Computed values

Compound & Space group & Theory & Result \\
\hline
TcTiMn2O6 & Pc & r²SCAN+U & density ρ 5.35 g/cm^3; energy relative to competing phases 33 meV/atom \\
CoHfLaSi & P21/m & r2SCAN & density ρ 8.21 g/cm^3; energy relative to competing phases 68 meV/atom; crystal binding energy relative to isolated atoms 5.49 eV atom⁻¹; DOS at EF 0.52 per eV per atom \\
HgK4P2 & R-3m & r²SCAN+rVV10 & density ρ 2.84 g/cm^3; energy relative to competing phases -51 meV/atom; crystal binding energy relative to isolated atoms 2.13 eV atom⁻¹ \\
FeLi2N2 & Ibam & PBEsol & density ρ 3.40 g/cm^3; energy relative to competing phases 9 meV/atom; DOS at EF 0.41 per eV per atom \\
Ti3AlP4 & P3m1 & r²SCAN+rVV10 & density ρ 3.70 g/cm^3; energy relative to competing phases 67 meV/atom \\
ZnFeInO4 & P21/c & r²SCAN+U & density ρ 5.99 g/cm^3; energy relative to competing phases -1 meV/atom \\
TiVO3 & R3c & r²SCAN+U & density ρ 4.69 g/cm^3; energy relative to competing phases 16 meV/atom \\
SnFe9 & R-3m & r2SCAN & density ρ 7.76 g/cm^3; energy relative to competing phases 231 meV/atom; crystal binding energy relative to isolated atoms 4.29 eV atom⁻¹; DOS at EF 0.48 per eV per atom \\
GaFeMg & Pbcm & r2SCAN & density ρ 5.42 g/cm^3; crystal binding energy relative to isolated atoms 3.20 eV atom⁻¹; DOS at EF 0.40 per eV per atom \\
Mn3NiMg4O8 & C2/m & r²SCAN+U & density ρ 4.70 g/cm^3; energy relative to competing phases 23 meV/atom \\
Ga3AuO6 & P2/m & r2SCAN & density ρ 6.75 g/cm^3; energy relative to competing phases 33 meV/atom; crystal binding energy relative to isolated atoms 4.47 eV atom⁻¹ \\
MnAl2 & I4/mmm & r2SCAN & density ρ 4.27 g/cm^3; crystal binding energy relative to isolated atoms 3.69 eV atom⁻¹; DOS at EF 0.367 per eV per atom \\